Simulation summary

| formula | space group | functional | remark | result | experiment |
|---|---|---|---|---|---|
| rock-salt CsH | Fm-3m | DFT (r2SCAN) | - | cohesive energy 1.77 eV per atom | cohesive energy = 82 kcal/mol, or 1.78 eV per atom |
| cubic uranium trialuminide (UAl3) | Pm-3m | HSE06+D3 | in its own antiferromagnetic order | net magnetic moment 0.0 μB per atom | - |